CuPdPtFe [No. 119], Pb atom occupying a Pd lattice site, 1 in 8 by GGA-PBEsol (remark: doubtful) -> total magnetization of the cell 29.57 μ_B
Y₂C₃N₆ [No. 12], Cd atom occupying an Y lattice site, 1 in 8 by r²SCAN -> total magnetization of the cell 1 μ_B, highest spin magnetic moment among all atomic sites 0.132 μ_B
Al4NP2As [Pmm2], neutral P vacancy (site 2 of 2), 32-atom cell by GGA-PBEsol -> total magnetization of the cell 0.987 μ_B, highest spin magnetic moment among all atomic sites 0.028 μ_B
hexagonal zinc metatitanate, In atom occupying a Zn lattice site, 1 in 8 by r²SCAN -> total magnetization of the cell 1 μ_B, highest spin magnetic moment among all atomic sites 0.319 μ_B